Calculated properties

Calculations on Ga vacancy near the pseudomorphic Al0.5Ga0.5N/GaN(0001) interface (depth 1.6 Å in GaN, interface 2 = N-polar (000-1) GaN meeting Al0.5Ga0.5N, 4 N nearest neighbours) with HSE06 hybrid DFT (remark: one site in one model; this method missed its lab check) yield a vertical transition level relative to the valence band maximum of GaN, q = -2 → -3 of 2.95 eV, a Franck-Condon relaxation energy in charge state -3 after the vertical transition from -2 of 0.72 eV, a vertical transition level relative to the valence band maximum of GaN, q = -3 → -2 of 1.65 eV, a Franck-Condon relaxation energy in charge state -2 after the vertical transition from -3 of 0.58 eV and a ΔQ (-2/-3) of 1.8 amu^½ Å.